Calculated properties

1. ordered W0.5Mo0.5Rh (space group #25), neutral antisite W on the Rh sublattice (W_Rh) (site 2 of 2), 32-atom host supercell: r2SCAN+rVV10+SOC DOS within ~0.4 eV of EF 0.768 states/eV per atom
2. La3Co2Sn7 (space group #10), Zn replacing Co (Zn_Co), 1/4 substitution: DFT-r2SCAN DOS within ~0.4 eV of EF 0.492 states/eV per atom
3. CaAg4P2 (space group #65): DFT (LDA) DOS within ~0.4 eV of EF 0.252 states/eV per atom
4. RhAgF6 (space group #148), Cu replacing Ag (Cu_Ag), 1/4 substitution: DFT-PBEsol DOS within ~0.4 eV of EF 0.667 states/eV per atom, spin polarization around the Fermi energy -47.90 %, net spin magnetisation per cell 7.948 μ_B, max. atomic spin moment ms 0.791 μ_B
5. Sc3RhPt3 (space group #148), Pd replacing Rh (Pd_Rh) (14-fold site), 1/4 substitution: DFT-PBEsol DOS within ~0.4 eV of EF 0.508 states/eV per atom
6. Cu3Ag3Al2 (space group Pmm2): DFT-PBEsol DOS within ~0.4 eV of EF 0.293 states/eV per atom
7. PdAu3Sn6 (space group #14): DFT-r2SCAN DOS within ~0.4 eV of EF 0.368 states/eV per atom
8. Zr5Si3 (space group Fmmm), Ge substituting for Si (9-fold site), 1 in 12: r2SCAN+D3(BJ)-ATM+SOC DOS within ~0.4 eV of EF 0.875 states/eV per atom
9. ScPtAg (space group P4/nmm): DFT-HSE06 DOS within ~0.4 eV of EF 0.427 states/eV per atom
10. PdF3 (palladium(II) hexafluoropalladate(IV)) (space group #167): DFT-r2SCAN DOS within ~0.4 eV of EF 0.497 states/eV per atom
11. Hf2Al2Si2C5 (space group #160), Pb replacing Al (Pb_Al) (3-fold site), 1/8 substitution: DFT-HSE06 DOS within ~0.4 eV of EF 0.148 states/eV per atom
12. BaPd3Ga4 (space group #123): DFT-HSE06 DOS within ~0.4 eV of EF 0.367 states/eV per atom, arithmetic mean of the Voigt and Reuss shear moduli 16.16 GPa, polycrystalline Young's modulus (Hill) 45.02 GPa, C11 122.4 GPa, C12 40.31 GPa, C13 52.11 GPa
13. Ti2Ge (space group #189): OFR2 DOS within ~0.4 eV of EF 0.683 states/eV per atom
14. ScTaFe4 (space group F-43m), neutral Sc vacancy, 24-atom cell: r2SCAN+rVV10 DOS within ~0.4 eV of EF 0.555 states/eV per atom, spin polarization around the Fermi energy -5.19 %, net spin magnetisation per cell 28.01 μ_B, max. atomic spin moment ms 2.530 μ_B
15. ScPd6Pb2 (space group #189): SCAN+rVV10 DOS within ~0.4 eV of EF 0.320 states/eV per atom
16. TaV3Pt4 (space group #42): HSEsol DOS within ~0.4 eV of EF 0.603 states/eV per atom, ΔE_mix vs. Pmma VPt and Pmma TaPt -13.49 meV per atom